Simulation summary

* Ag3Au3Sn4Sb4 (P-1): PET-MAD-S 1.6 (machine-learned potential) bulk modulus 65 GPa
* (11-20)-oriented CoRu2Mo surface (P-6m2), film thickness 6.7 Å: r2SCAN calculated band gap 0.00 eV
* cubic CaSiO3 perovskite (Pm-3m), Pb_Ca, dopant: Pb, 7.14%: PBEsol calculated widest gap near the Fermi level 3.821 eV, calculated gap between filled and empty levels 3.821 eV
* Ni3PtSi4 (P21/m), Sb_Si (next to 6 Ni and 2 Si), site fraction 1/16: r2SCAN density of states within about 0.4 eV of the Fermi level 0.303 states/eV per atom
* ScZnIn (P31m), Ag substituting for Zn (next to 3 In and 6 Sc), 1 in 9: PBEsol density of states within about 0.4 eV of the Fermi level 0.637 states/eV per atom
* (001)-oriented SrPS4 surface (P-1), film thickness 14.9 Å: PBEsol ionization energy 5.90 eV
* HfBaP2 (R-3m): PBEsol volume 23.7 Å³/atom
* MnKF3 (P21/m): LDA+U (remark: not the ground state) net moment 1.00 μB/atom
* CuNiCo2 (R3m): PBEsol lattice constant a 2.461 Å, lattice constant c 24.26 Å, density 9.402 g/cm³, mean distance to the nearest neighbour 2.430 Å, shortest distance between two atoms 2.403 Å
* (010)-oriented In2B2As3Sb surface (Cm), film thickness 7.4 Å: PBEsol calculated band gap 0.29 eV
* (010)-oriented ordered Si1.5Ge0.5C surface (Cm), film thickness 4.7 Å: PBEsol work function 4.71 eV
* (100)-oriented ScSeS surface (P21), film thickness 7.4 Å: HSE06 (remark: doubtful: the cells may differ in a second way, such as a distortion that only some of them made, so their differences needn't come from the stated change) calculated band gap 2.13 eV